1. Cl atom loss from gaseous MoCl₂(CO)₃ to form MoCl(CO)₃: ωB97M-V//ωB97X-D3(BJ) (remark: not checked against measurements; a ground state's spin is unsure) bond dissociation energy at 0 K 3.08 eV
2. I atom loss from gaseous GeBrI₂ to form GeBrI: PBE0-D3(BJ)//ωB97X-D3(BJ) (remark: not checked against measurements) bond dissociation energy at 0 K 1.13 eV
3. the gas-phase dissociation HSCH2CH2SH → HSCHCH2SH + H, parent molecule: 1,2-ethanedithiol: CCSD(T)//ωB97X-D3(BJ) (remark: not checked against measurements) bond dissociation energy at 0 K 3.96 eV
4. gas-phase dissociation CF2CFCF2 → CF2=C=CF2 + F, parent molecule: pentafluoroallyl radical: PBE0-D3(BJ)//ωB97X-D3(BJ) (remark: not checked against measurements) bond dissociation energy at 0 K 2.85 eV
5. the gas-phase dissociation HfFCl3 → HfFCl2 + Cl: CCSD(T)//ωB97X-D3(BJ) (remark: not checked against measurements) bond dissociation energy at 0 K 5.22 eV
6. gas-phase dissociation ZrCl4(SMe2) → ZrCl3(SMe2) + Cl: ωB97M-V//ωB97X-D3(BJ) (remark: not checked against measurements) bond dissociation energy at 0 K 4.69 eV
7. gas-phase dissociation Hf(NMe2)3(OH) → Hf(NMe2)2(OH) + NMe2: r²SCAN-D4//ωB97X-D3(BJ) (remark: not checked against measurements) bond dissociation energy at 0 K 3.83 eV
8. bond scission in a free In(SH)₂ molecule to form In(SH) and SH: CCSD(T)//ωB97X-D3(BJ) (remark: not checked against measurements) bond dissociation energy at 0 K 1.32 eV